Calculated properties

crystal & system & method & remark & log10 of the molecular desorption rate constant in s⁻¹ at 150 °C & log10 of the molecular desorption rate constant in s⁻¹ at 250 °C \\
\hline
amorphous SiO$_2$ with 4.1 OH per 100 Å² of surface & tetrakis(ethylmethylamido)hafnium adsorbed on a full inhibitor layer of bis(dimethylamino)dimethylsilane (bound by SiMe2(NMe2)2 + H* → SiC4H12N* + C2H7N; 2.1 per nm²), cell footprint 1.45 nm² & transition-state theory on ωB97M-V//r2SCAN+rVV10 & not checked against measurements; one patch of a glass that a learned potential made; the slab has a lower form; with estimated vibrations & 11.1 & 12.9 \\